First-principles data

Within SevenNet-0 (machine-learned potential), tetragonal TaTi4W5 (P4/mmm) is found to have a Voigt–Reuss–Hill shear modulus of 40.67 GPa, a Young's modulus (Voigt–Reuss–Hill average) of 114.8 GPa, a C11 of 282.2 GPa, a C12 of 176.9 GPa, a C13 of 185.1 GPa and a C33 of 270.7 GPa. Within r²SCAN, M-type LuTaO4 (C2/c) (+0.5% biaxial strain in the (001) plane) is found to have a harmonic average of the effective mass of holes over crystal directions of 1.826 m_e, a total energy per atom referenced to zero strain of 0.278 meV/atom and an average in-plane stress (tensile positive) of 1.257 GPa. orthorhombic NbFeIrNi (Pmmm) (-4.5% biaxial strain in the (001) plane, other dimensions held) was studied in GGA-PBEsol, where its electronic density of states near the Fermi level (within about 0.2 eV) equals 0.803 states/eV per atom, its average band velocity magnitude at E_F equals 3.356 10⁵ m/s, its spin polarisation near the Fermi level equals 2.59 %, its maximum site-projected spin moment equals 0.718 μ_B, its MCA energy (positive for easy-axis anisotropy) equals 0.008 meV/atom and its MCA energy density (+ easy axis, − easy plane) equals 0.108 MJ/m³. Experimentally, CuAlS2 (chalcopyrite) has a band gap of 3.5 eV (approximate). CuAlS2 (Fdd2) was studied in HSE, where its calculated bandgap equals 3.2 eV.